Calculated properties

4H-SiC (space group P63mc), P on C's site next to a vacancy of C, 4H polytype, charge +1, on the C site with 4 Si at 1.89 Å and the C site with 4 Si at 1.88 to 1.90 Å by r²SCAN (remark: such values missed their lab check) -> initial-state C 1s binding-energy shift from the perfect crystal (mean over 2 atoms 2.7 Å from the defect's centre) 0.33 eV, initial-state C 1s binding-energy shift from the perfect crystal (mean over 2 atoms 2.8 Å from the defect's centre) 0.46 eV, initial-state C 1s binding-energy shift from the perfect crystal (mean over 2 atoms 3.3 Å from the defect's centre) 0.82 eV, initial-state C 1s binding-energy shift from the perfect crystal (one atom 4.0 Å from the defect's centre) 0.31 eV, initial-state C 1s binding-energy shift from the perfect crystal (one atom 4.4 Å from the defect's centre) 0.74 eV, initial-state C 1s binding-energy shift from the perfect crystal (mean over 2 atoms 4.6 Å from the defect's centre) 0.52 eV
C (space group Fd-3m), Ge on C's site next to interstitial H, charge +1 by r²SCAN (remark: such values missed their lab check) -> initial-state C 1s binding-energy shift from the perfect crystal (one atom 2.2 Å from the defect's centre, the 2nd highest in value of 3 sorts there) 1.05 eV, initial-state C 1s binding-energy shift from the perfect crystal (one atom 2.2 Å from the defect's centre, the highest in value of 3 sorts there) 1.30 eV, initial-state C 1s binding-energy shift from the perfect crystal (one atom 2.4 Å from the defect's centre) 1.03 eV, initial-state C 1s binding-energy shift from the perfect crystal (one atom 2.7 Å from the defect's centre) 1.14 eV, initial-state C 1s binding-energy shift from the perfect crystal (one atom 2.9 Å from the defect's centre) -0.36 eV, initial-state C 1s binding-energy shift from the perfect crystal (one atom 3.0 Å from the defect's centre) 1.07 eV